transition-state theory on ωB97M-V//r2SCAN+rVV10 gives tricarbonyl(cycloheptatriene)molybdenum adsorbed on a full inhibitor layer of (dimethylamino)trimethylsilane (bound by SiMe3(NMe2) + H* → SiC3H9* + C2H7N; 2.7 per nm²) on a-Al2O3 (7.2 OH/nm²) (1.11 nm² cell, gas at 10 Pa) (remark: not checked against measurements; one patch of a glass that a learned potential made; the slab has a lower form; with estimated vibrations) a log10 θ_mol,eq (fractional, non-reactive) at 250 °C of -6.3.